Computed values

[r²SCAN] HfZn3Se2Br6 in No. 14: effective mass of electrons = 0.74 m₀
[rev-vdW-DF2] MgBi2Te4 in R-3m: G_H = 20.23 GPa, E_VRH = 50.88 GPa, stiffness matrix element C11 = 69.02 GPa, stiffness matrix element C12 = 22.25 GPa, stiffness matrix element C13 = 23.67 GPa
[r²SCAN] In3AuAl3Ge2 in P-62m, +2.4% biaxial strain in the (10-10) plane, other dimensions held: DOS near E_F (about ±0.2 eV) = 0.365 states/eV per atom, mean in-plane stress (negative in compression) = 3.325 GPa
[GFN1-xTB (tight binding)] AgCl3 in R-3m: atomic volume = 26 Å³/atom
[PBEsol+DMFT] GaTiMoC in No. 164: largest long-lived d-shell local moment in the paramagnetic state = 0.085 Bohr magnetons, maximum instantaneous local moment of a d shell = 1.743 Bohr magnetons, m*/m_band = 1.100
[LDA] WMo3Se8 in No. 187 (remark: doubtful: it includes the strain energy of another functional's geometry): heat of formation = -0.7 eV/atom
[r²SCAN] Sr3TiSiO7 in I4mm: atomic volume = 12 Å³/atom
[PBEsol] In2Cu2Pd3 in No. 12: calculated band-gap energy = 0.0 eV
[HSE06] BaScLiTe3 in P21/m: calculated lowest direct bandgap = 1.303 eV
[PBEsol+DMFT] ZrMoSeTe3 in No. 156: largest long-lived d-shell local moment in the paramagnetic state = 0.095 Bohr magnetons, maximum instantaneous local moment of a d shell = 1.834 Bohr magnetons, m*/m_band = 1.025
[r²SCAN] Ni4BGe in P4/mmm: density = 7.854 g cm⁻³, ⟨d_NN⟩ = 2.150 Å, lattice parameter along the a axis = 3.504 Å, c = 5.479 Å, average nearest-neighbor distance at the 8-coordinate Ge site = 2.347 Å
[PBEsol] Cd2Cu4MnMg in No. 123: R(589 nm) = 73.50 %, real refractive index (589 nm) = 1.352, optical extinction coefficient at a wavelength of 589 nm = 3.857, real refractive index (193 nm) = 0.837, optical extinction coefficient at a wavelength of 193 nm = 1.712